With harmonic transition-state theory on rev-vdW-DF2, we obtain for HCOOH(ads) → HCOO(ads) + H(ads) on Rh(111) at a CO precoverage of 6.0 nm⁻² (1.01 nm² surface supercell) (remark: this method missed its lab check on clean surfaces' barriers; any barrier to entering the layer is left out) a log10 of the reactive uptake coefficient at 300 °C, excluding site blocking by the layer of -0.1.